First-principles data

baddeleyite (zirconia), defect pair of a La substitutional on Zr and a N substitutional on O (LaZr–NO), charge +3, spin 1/2, on the O site with 3 Zr at a mean 2.09 Å, about C1 symmetry, nucleus: Zr with 7 O at 2.04 to 2.44 Å, 3.41 Å from the atom with the most spin | DD-PBE0 on HSE06 geometries | C_Q(⁹¹Zr): -42.9 MHz | spin density integrated over the atom's Voronoi cell: 0.008 electrons
HfZrO4 (Pc), Al on Zr's site next to a vacancy of O, polar orthorhombic phase, Hf and Zr in alternate (001) planes, charge 0, spin 1/2, on the O site with 2 Hf and 2 Zr at a mean 2.19 Å, about C1 symmetry, nucleus: Zr with 6 O at 2.04 to 2.24 Å, with the most spin | DD-PBE0 on HSE06 geometries (remark: not checked against measurements) | C_Q(⁹¹Zr): -46.0 MHz
aluminum nitride, defect pair of a Ti substitutional on Al and a Zr substitutional on Al (TiAl–ZrAl), charge 0, spin 1, about Cs symmetry, nucleus: Zr with 5 N at 2.03 to 2.70 Å, part of the defect, 2.81 Å from the atom with the most spin | hybrid DFT (HSE06) (remark: not checked against measurements; the ground state is unsure; the sign means little, as η is near 1) | C_Q(⁹¹Zr): 32.5 MHz | EFG asymmetry parameter η: 0.99
zircon (ZrSiO4), defect pair of a F substitutional on O and a N substitutional on O (FO–NO), charge +1, spin 1/2, about Cs symmetry, nucleus: Zr with 6 O at 2.05 to 2.25 Å, 1 N at 2.30 Å and 1 F at 2.34 Å, 2.3 Å from the atom with the most spin | hybrid DFT (HSE06) | C_Q(⁹¹Zr): -44.7 MHz | EFG asymmetry parameter η: 0.04 | spin density integrated over the atom's Voronoi cell: -0.013 electrons | PAW-sphere s spin population of the atom: -0.003 electrons | atomic p spin population ρ_p (PAW sphere): -0.001 electrons | d contribution to the site's PAW-sphere spin magnetisation: -0.011 electrons